{"compound": "Ba2CN2Br2", "space_group": "C2/m, No. 12", "method": "DFT (PBEsol)", "remark": "doubtful", "hole effective mass (harmonic mean over directions) [m_e]": 2.037}
{"compound": "ordered Ge1.5Si1.5N4", "space_group": "Cc, No. 9", "method": "r2SCAN meta-GGA", "remark": "doubtful", "hole effective mass (harmonic mean over directions) [m_e]": 1.297}